Calculated properties

Q: What does DFT (LDA) give for a sheet of Pt1 S8 Sn2 V1 (strained -1.6% along both in-plane axes)?
A: The E_vac − EF is 5.99 eV.

Q: What does DFT-PBEsol give for a sheet of Se1 Te1 Zr1?
A: The E_vac − EF is 4.95 eV.

Task: estimate the DFT-PBE result for a sheet of Bi3N4.
Answer: E_vac − EF 6.00 eV

Q: What does DFT-PBE give for a sheet of Ge1 Te1 Tl1?
A: The E_vac − EF is 5.30 eV.